DFT results

Within DFT (r2SCAN), Pt$_8$Sn (I4/mmm, #139) is found to have a 5d orbital population per Pt atom (occupied states) of 9.0, an occupied Pt 5d band center relative to the Fermi level of -3.33 eV, a 5s orbital population per Sn atom (occupied states) of 1.3, an occupied Sn 5s band center relative to the Fermi level of -9.07 eV, a 5p orbital population per Sn atom (occupied states) of 2.6 and an occupied Sn 5p band center relative to the Fermi level of -5.33 eV.

KLiScCl$_5$ (C2/c, #15) was studied in r2SCAN+rVV10, where its V/N equals 25.8 Å3/atom.